| Crystal | Symmetry | Case | Functional | Remark | Result |
|---|---|---|---|---|---|
| cubic Y2O3 | Ia-3 | Ca on Y's site next to F on O's site | PBE0 | - | (+1/0) thermodynamic transition level above the valence band edge 0.74 eV |
| Ir₂Nb₅Ti(110) surface | P4̄m2, #115 | terminated by a half-occupied layer of TiNb over 2 Nb | r²SCAN | - | work function 3.88 eV |
| Ba3ScTe5 | P63/mcm | - | r2SCAN+rVV10 | - | density of states at the Fermi level with spin-orbit coupling 0.15 per eV per atom |
| calcium magnesium nitride | P3̄m1, #164 | Co substituting for Mg (Co_Mg) | r2SCAN with HSE06 band edges | - | number of unpaired electrons (q = +2) 5; number of unpaired electrons (q = +1) 4; number of unpaired electrons (q = 0) 3; number of unpaired electrons (q = -1) 2 |
| Al₇GaN₈ | Cm, #8 | N vacancy defect (v_N), site 4b at 0.15 0.25 0.17 | r2SCAN with HSE06 band edges | - | (0/-1) thermodynamic transition level above the valence band edge 4.59 eV; (0/-1) thermodynamic transition level below the conduction band edge 0.64 eV; (-1/-2) thermodynamic transition level above the valence band edge 5.15 eV; (-1/-2) thermodynamic transition level below the conduction band edge 0.08 eV |
| ζ-Fe2N-type tungsten hemicarbide | - | dilute Ti substituting for W (Ti_W) | r²SCAN | with a chemical potential of 0.0 eV for the replaced atom | solution energy E_sol (elemental solute reference) -1.99 eV |
| SrCu2GeS4 | P3221 | N on S's site, site 6c at 0.1 0.77 0.5 | HSE06 | - | (0/-1) thermodynamic transition level above the valence band edge 0.50 eV; (0/-1) thermodynamic transition level below the conduction band edge 1.89 eV |
| triclinic CaO₅Si₂ | - | F substituting for O (F_O), site 2i at 0.07 0.2 0.39, in the growth that favours it most | r2SCAN with HSE06 band edges | - | E_form (E_F at midgap) 0.41 eV |
| hafnium titanate(100) surface | I4̄m2, #119 | terminated by HfTiO₄ over HfTiO₄, from the bulk band edges | r²SCAN | - | electron affinity 4.25 eV |
| SnSr₂(100) surface | Pnma, #62 | terminated by Sr over Sr and 2 Sn, from the bulk band edges | HSE06 | - | electron affinity 1.76 eV |
| FeSn(PO4)2 | P21/m | (10-1) surface, ending in 2 O over SnO | r2SCAN+U | - | computed E_gap at the surface 0.87 eV |
| Ti3Ta3Si4 | Amm2 | (001) surface, ending in Ti2Si2 over Si | r²SCAN | - | work function 4.42 eV |